Computed values

tetragonal Hf2Os4SnSi (space group P4/mmm, #123)
functional: r²SCAN
bulk modulus K: 255 GPa

triclinic Cs7Zn12GaSe16 (space group P1, #1)
functional: r2SCAN+rVV10
bulk modulus K: 27 GPa

Ti2OsO6 (space group P-421m)
functional: r²SCAN
bulk modulus K: 248 GPa

monoclinic magnesium nickel hydride (Mg2NiH4) (space group C2/c, #15)
functional: r²SCAN
bulk modulus K: 58 GPa

wurtzite-stannite Cu2CdSiS4
functional: r2SCAN+rVV10
bulk modulus K: 84 GPa

Ti2InB2 (space group P-6m2)
functional: r²SCAN
bulk modulus K: 156 GPa

hexagonal La3Th2Ge3 (space group P6_3/mcm, #193)
functional: r²SCAN
bulk modulus K: 62 GPa

orthorhombic TiV2C2 (space group Immm, #71)
functional: r²SCAN
bulk modulus K: 213 GPa